Computed values

(110)-oriented vacancy-ordered double perovskite cesium hexabromoplatinate surface, 3.8 Å slab by SevenNet-0 (machine-learned potential) → surface energy 0.09 J/m2
ε-dititanium nitride by optB88-vdW → average DOS within approximately ±0.4 eV of the Fermi level 0.537 states/eV per atom
zinc-blende SiGe, B(Si), site fraction 1/16 by DFT-r2SCAN → cell length a 5.496 Å, ⟨d_NN⟩ (dopant site, 4-fold coordination) 2.133 Å, volumetric strain based on volume per atom -2.580 %
Hf2GeN2O3 (Cmc21) by r2SCAN+rVV10 → heat of formation -2.24 eV per atom
(001)-oriented NaCl-type gallium nitride surface, 8.5 Å slab by WC → theoretical band-gap energy 0.26 eV [measured: bulk GaN (2H, P63mc): band gap = 3.39 eV (300 K)]
(010)-oriented NiAgAl2 surface (C2/m), 8.5 Å slab by PET-OMat-S (machine-learned potential) → surface energy 1.23 J/m2
stishovite (silica), (110) surface, 14.7 Å slab by PBE+D3(BJ) (remark: doubtful: it includes the strain energy of another functional's geometry) → surface energy 1.76 J/m2 [measured: SiO2 (amorphous): mean surface energy = 0.27 J/m² (surface enthalpy)]
(111)-oriented cuprite cuprous oxide surface, 9.9 Å slab by DFT-HSE06 → theoretical band-gap energy 1.86 eV [measured: bulk Cu2O (Pn-3m): band gap = 2.17 eV (300 K, direct)]
Y2ScAl3N6 (C2/m) by PET-MAD-S 1.6 (machine-learned potential) → polycrystalline shear modulus in the Voigt-Reuss-Hill approximation 114.7 GPa, Young's modulus E in the Hill approximation 286.7 GPa, maximum zone-centre vibrational frequency of the computational cell 701.8 cm⁻¹
WMoS2Se2 (Cm), freestanding sheet, 1 ML by PBE+D3(BJ) → E_vac − E_VBM 5.43 eV
(010)-oriented hafnium silicate surface (Cmmm), 6.5 Å slab by HSE06@PBE → theoretical band-gap energy 3.99 eV [measured: bulk HfSiO4 (amorphous): band gap = 6.0 eV]
(001)-oriented sodium thiophosphate surface (I-43m), 6.9 Å slab by PBE+D3(BJ) (remark: doubtful: it includes the strain energy of another functional's geometry) → surface energy 0.48 J/m2
ferruccite (NaBF4) (Cmcm), (001) surface, 3.5 Å film by DFT-PBEsol (remark: doubtful: it includes the strain energy of another functional's geometry) → surface energy 0.13 J/m2
CoAl5 (P2/m), neutral Al-on-Co antisite, 36-atom cell by DFT-PBEsol → average DOS within approximately ±0.4 eV of the Fermi level 0.398 states/eV per atom
Ti3C2Ge MAX phase, B(C), x_B = 8.33% by DFT (LDA) → average DOS within approximately ±0.4 eV of the Fermi level 0.299 states/eV per atom
PAsO4 (Pnma), freestanding sheet, 2-layer-thick film by r2SCAN+D3(BJ) → energy of cleavage 1.02 J/m2
(010)-oriented α-tin monosulfide surface (Pnma), 8.0 Å slab by DFT-HSE06 → EA 3.86 eV [measured: SnS (Pnma): electron affinity = 3.65 eV (single crystal, 300 K, XPS and IPES)]
sodium tetraiodoaluminate (Pnma), V(I)⁰ (site 1 of 3), cell size N_atoms = 24 by HSE06@PBE → theoretical maximum bandgap in the neighbourhood of the Fermi energy 1.629 eV, theoretical E_LUMO − E_HOMO 1.629 eV, net spin magnetisation per cell 1 μB, maximum site-projected spin moment 0.205 μB
BaCaTi2O6 (Amm2) by DFT-PBEsol → theoretical maximum bandgap in the neighbourhood of the Fermi energy 2.152 eV, theoretical E_LUMO − E_HOMO 2.152 eV
Cd2SSe (P3m1), P(S), site fraction 1/9 by revPBE+D3(BJ) (remark: doubtful: it includes the strain energy of another functional's geometry) → ΔE_sub 2.64 eV
(010)-oriented tantalum pentoxide surface (Pmmn), 19.7 Å slab by PET-OMAD-S (machine-learned potential) (remark: doubtful) → surface energy 0.76 J/m2
FeCo3 (Fm-3m) by MACE-MPA-0 (machine-learned potential) → alloy formation energy referenced to the Im-3m phases of iron and cobalt -37.08 meV per atom
WRu2IrO8 (Cmmm) by DFT-PBEsol → average DOS within approximately ±0.4 eV of the Fermi level 0.622 states/eV per atom
wurtzite germanium carbide, H(i)⁰, cell size N_atoms = 48 by PBE+D3(BJ) → net spin magnetisation per cell 1 μB, maximum site-projected spin moment 0.163 μB